We ran HSE06 on substitutional nitrogen on the oxygen site neighboring the oxygen vacancy in beta-gallium oxide (#12) (charge +2, spin 1/2, on the O site with 4 Ga at a mean 2.01 Å and the O site with 3 Ga at a mean 1.87 Å, about C1 symmetry, nucleus: Ga with 4 O at 1.85 to 2.08 Å and 1 N at 1.93 Å, 1.93 Å from the atom with the most spin) and found that its e²qQ/h for ⁶⁹Ga is 29.1 MHz, its EFG asymmetry parameter η is 0.77, its Voronoi spin population of the atom is -0.003 electrons, its spin-up minus spin-down s occupation in the atom's PAW sphere is -0.007 electrons, its net p-electron spin within the atom's projector augmented-wave sphere is -0.007 electrons and its d-orbital spin population in the atom's PAW sphere is 0.006 electrons. We ran DD-PBE0 on HSE06 geometries on substitutional sodium on the gallium site in wurtzite gallium nitride (charge -1, spin 1/2, about Cs symmetry, nucleus: Ga with 4 N at 1.87 to 1.98 Å, 3.96 Å from the atom with the most spin, mean of 2 alike) and found that its e²qQ/h for ⁶⁹Ga is -20.3 MHz and its Voronoi spin population of the atom is -0.001 electrons. We ran DD-PBE0 on HSE06 geometries on substitutional hafnium on the indium site neighboring an oxygen interstitial in IGZO (#10) (Ga and Zn ordered in rows, charge 0, spin 1/2, on the In site with 6 O at a mean 2.19 Å, about Cs symmetry, nucleus: Ga with 5 O at 1.87 to 2.16 Å, 4.45 Å from the atom with the most spin, mean of 2 alike) (remark: this charge is never the stable one) and found that its e²qQ/h for ⁶⁹Ga is 10.9 MHz and its Voronoi spin population of the atom is 0.000 electrons.